DFT results

When AgInTe2 (chalcopyrite, I-42d) is measured, the density is 6.08 g/cm³. r2SCAN gives silver indium telluride (R3m, rhombohedral) a density ρ of 5.793 g/cm³, a mean nearest-neighbour (NN) spacing of 2.774 Å, a unit-cell parameter a of 4.617 Å, a unit cell dimension c of 22.26 Å and a shortest Ag nearest-neighbor distance of 2.724 Å.